Mn₂Au₄Ni₃ (C2/m, No. 12) / DFT (r2SCAN) / volume 14.5 A^3/atom
CH3Cl (Cmc21) / r²SCAN+rVV10 / volume 11.1 A^3/atom